## W<sub>2</sub>MoGe<sub>2</sub>Si<sub>4</sub> (Fmm2, No. 42)
r²SCAN results
volume per atom: 14.0 Å³/atom